DFT results

A Hf atom (in Cl3H2HfO3Sn; bonded to 2 O and 3 Cl) of the adsorbed product of the step Sn-O-H* + HfCl4 → Sn-O-HfCl3* + HCl (earlier: SnCl4 binds at O-H and loses Cl as HCl, then H2O replaces the grafted group's Cl with OH, releasing HCl (three times)) on α-cristobalite SiO2(101) with 4.9 single silanols per nm² (coverage 0.61 per nm²) was studied in HSE06 ΔSCF on r²SCAN+rVV10 geometries (remark: not checked against measurements; the product may have lower forms; less sure for a transition metal in a compound), where its Hf 4f7/2 XPS peak shift in binding energy, referenced to Hf with 4 bonded Cl neighbours in HfCl₄ vapour equals -1.16 eV.
A surface Hf atom (bonded to 6 O, and to N of the adsorbate; 1.8 Å below the adsorbate-free surface's top heavy atom) beside intact adsorbed BuNH2 on HfO₂(-111) (monoclinic, hydroxylated, 2.3 terminal OH nm⁻² + 2.3 bridging OH nm⁻²) (at a coverage of 0.76/nm²) was studied in PBEsol ΔSCF on r²SCAN+rVV10 geometries (remark: its lab check passed, but had no case like this; less sure for a transition metal in a compound), where its XPS chemical shift of Hf 4f7/2 from the substrate component equals 0.06 eV.
Within r²SCAN ΔSCF on r²SCAN+rVV10 geometries, a Hf atom (bonded to 4 Cl, and to N of the surface) of intact adsorbed HfCl4 on Si₃N₄(0001) (β phase, NH₂: 6.0 nm⁻², NH: 6.0 nm⁻²) (at a coverage of 0.67/nm²) (remark: not checked against measurements; less sure, as electrons probably drifted into a level that the hole pulls down; less sure for a transition metal in a compound) is found to have a Hf 4f7/2 XPS peak shift in binding energy, referenced to Hf with 4 bonded Cl neighbours in HfCl₄ vapour of -2.64 eV and a screening contribution to the Hf 4f7/2 binding energy shift with respect to Hf bound to 4 Cl atoms in gaseous HfCl₄ of -1.17 eV.
Within r²SCAN ΔSCF on r²SCAN+rVV10 geometries, a Hf atom (in C6H18HfN3; bonded to 3 N, and to O of the surface) of the adsorbed product of the step O-H* + Hf(NMe2)4 → O-Hf(NMe2)3* + HNMe2 on O-terminated TiN(111) (1 ML of O on the sites of the next N layer, with H on one third of the O atoms) (at a coverage of 1.08/nm²) (remark: not checked against measurements; an idealized termination; the product may have lower forms; the hole is probably overscreened in this small cell; less sure for a transition metal in a compound) is found to have a core-level Hf 4f7/2 binding-energy shift (relative to Hf bonded to 4 N in gaseous Hf(NMe2)4, after adding the adsorbate-free surface's work function) of -0.65 eV and a final-state (screening) part of the Hf 4f7/2 shift (relative to Hf bonded to 4 N in gaseous Hf(NMe2)4, after adding the adsorbate-free surface's work function) of -1.37 eV.